DFT results

Formula  Symmetry  Method  Volume [Å³/atom]
B19 PtNb  -  DFT (PBEsol)  15.9
Sn3CdS4  Pm-3m  r2SCAN meta-GGA  23.4